Simulation summary

[CHGNet 0.3.0 (machine-learned potential)] NpH2 [Fm-3m, #225] (remark: not the ground state): mean atomic volume = 12.0 Å³ per atom
[r2SCAN] ScAuSnS2Se [Cmcm, #63], (010)-oriented surface, 14.0 Å thick film: valence band maximum below the vacuum level = 5.05 eV
[r2SCAN+SOC] V8Mo [I4/mmm, #139], (101)-oriented surface, 8.5 Å thick film (remark: doubtful: it includes the strain energy of another functional's geometry): specific surface energy = 2.81 J/m^2
[r2SCAN] LaAg2Sn2 [I4/mmm, #139]: mean atomic volume = 24.7 Å³ per atom